r2SCAN run on (0 1 0) Cd2HgSeTe2 surface [Cm, #8], 6.8 Å thick layer finished: ionisation energy = 5.46 eV